r²SCAN+rVV10 gives Ca1 Cs2 Te2 (Ibam) a rigidity modulus of 4 GPa and an elastic modulus (E) of 11 GPa.

DFT (r2SCAN) predicts that Mn4 Ti5 (I4/mmm) has an average volume per atom of 14 Å^3/atom.

DFT (r2SCAN) predicts that Al2 Fe1 Ru3 (P4/mmm) has a B0 of 227 GPa.

DFT (r2SCAN) predicts that Ba5 P3 Zr2 (P-1) (remark: the magnetic order is undecided) has a largest atom-resolved magnetic moment of 0.07 μB, a Js of 0.01 T and a Fermi-level spin polarization magnitude of 3 %.

DFT (r2SCAN) predicts that B1 Y5 (P2_1/c) (remark: the magnetic order is undecided) has a largest atom-resolved magnetic moment of 0.41 μB, a Js of 0.14 T, a Fermi-level spin polarization magnitude of 12 % and an energy change from FM to the most stable non-FM ordering of -1 meV per magnetic atom.

r²SCAN+rVV10 gives Ge11 O8 Sn4 (P1) (non-spin-polarized) an average volume per atom of 16 Å^3/atom.

r²SCAN+DMFT at 600 K with a fixed double counting predicts that Co3 Rh5 (P6_3/mmc) (double counting: fixed, bands: r2scan, kelvin: 600) has a magnetic-ion contribution to the states at the poorer edge of the DMFT gap (0 if there is no gap or a wide band sets it) of 0.00 %.

r²SCAN+rVV10 gives Sb1 Sc1 Se2 (P2_1/m) a formation energy from the elements of -1.3 eV atom⁻¹.